crystal	symmetry	system	method	mean NN distance [Å]	distance between the top and bottom atomic planes of the slab [Å]	min. internuclear distance [Å]
Ag₂SnSe₃	Fdd2	(010) facet, 6.4 Å thick film	GGA-PBEsol	2.540	4.786	2.511